First-principles data

Formula & Space group & System & Functional & Remark & Result \\
\hline
InS & No. 187 & free carriers (electrons) & HSE06 + spin-orbit coupling & - & Seebeck coefficient S at T = 600 K and doping concentration 1e+18 cm⁻³ -370 μV/K; Seebeck coefficient S at T = 600 K and doping concentration 1e+19 cm⁻³ -184 μV/K; Seebeck coefficient S at T = 600 K and doping concentration 1e+20 cm⁻³ -64 μV/K \\
AgCu2TaSe4 & No. 111 & hole-type charge carriers & r2SCAN + spin-orbit coupling & - & Seebeck coefficient S at T = 600 K and doping concentration 1e+18 cm⁻³ 640 μV/K; Seebeck coefficient S at T = 600 K and doping concentration 1e+19 cm⁻³ 442 μV/K; Seebeck coefficient S at T = 600 K and doping concentration 1e+20 cm⁻³ 253 μV/K; Seebeck coefficient S at T = 600 K and doping concentration 1e+21 cm⁻³ 106 μV/K \\
BiTeSe & C2/m & electrons & HSE06 + spin-orbit coupling & - & Seebeck coefficient S at T = 600 K and doping concentration 1e+18 cm⁻³ 23 μV/K; Seebeck coefficient S at T = 600 K and doping concentration 1e+19 cm⁻³ -80 μV/K; Seebeck coefficient S at T = 600 K and doping concentration 1e+20 cm⁻³ -149 μV/K \\
YCuSnSe2S & No. 63 & hole-type charge carriers & HSE06 + spin-orbit coupling & - & Seebeck coefficient S at T = 600 K and doping concentration 1e+18 cm⁻³ 658 μV/K; Seebeck coefficient S at T = 600 K and doping concentration 1e+19 cm⁻³ 462 μV/K; Seebeck coefficient S at T = 600 K and doping concentration 1e+20 cm⁻³ 283 μV/K; Seebeck coefficient S at T = 600 K and doping concentration 1e+21 cm⁻³ 133 μV/K \\
KMgP & No. 129 & free carriers (electrons) & HSE06 + spin-orbit coupling & - & Seebeck coefficient S at T = 600 K and doping concentration 1e+18 cm⁻³ -393 μV/K; Seebeck coefficient S at T = 600 K and doping concentration 1e+19 cm⁻³ -205 μV/K; Seebeck coefficient S at T = 600 K and doping concentration 1e+20 cm⁻³ -78 μV/K \\
ZrTe5 & Cmcm & electrons & r2SCAN + spin-orbit coupling & The undoped crystal's own electrons and holes change the coefficient by 10 μV/K or more up to 10¹⁹ per cm³ at 300 K, up to 10²⁰ at 600 K and up to 10²⁰ at 900 K, and the second set's often at heavier doping and lower temperature too. Those values hang on the gap, and on giving electrons and holes the same relaxation time. r2SCAN usually makes a gap too narrow. HSE06 gives these bands a gap of 0.07 eV & Seebeck coefficient S at T = 600 K and doping concentration 1e+18 cm⁻³ -57 μV/K; Seebeck coefficient S at T = 600 K and doping concentration 1e+19 cm⁻³ -95 μV/K; Seebeck coefficient S at T = 600 K and doping concentration 1e+20 cm⁻³ -213 μV/K; Seebeck coefficient S at T = 600 K and doping concentration 1e+21 cm⁻³ -95 μV/K \\
Li2SiO3 & Cmc21 & electrons & r2SCAN + spin-orbit coupling & - & Seebeck coefficient S at T = 600 K and doping concentration 1e+18 cm⁻³ -509 μV/K; Seebeck coefficient S at T = 600 K and doping concentration 1e+19 cm⁻³ -313 μV/K; Seebeck coefficient S at T = 600 K and doping concentration 1e+20 cm⁻³ -136 μV/K \\
La6MoO12 & No. 148 & free carriers (electrons) & r2SCAN + spin-orbit coupling & The electrons are so heavy that they may hop rather than move in bands, which the calculation assumes & Seebeck coefficient S at T = 600 K and doping concentration 1e+18 cm⁻³ -784 μV/K; Seebeck coefficient S at T = 600 K and doping concentration 1e+19 cm⁻³ -585 μV/K; Seebeck coefficient S at T = 600 K and doping concentration 1e+20 cm⁻³ -386 μV/K; Seebeck coefficient S at T = 600 K and doping concentration 1e+21 cm⁻³ -183 μV/K \\